Calculated properties

Within r2SCAN, the Pd<sub>2</sub>Ge(100) surface in I4/mmm (13.9 Å thick film) is found to have a mean distance to the nearest neighbour of 2.497 Å, a distance between the film's outermost nuclei of 12.12 Å and a shortest distance between two atoms of 2.451 Å.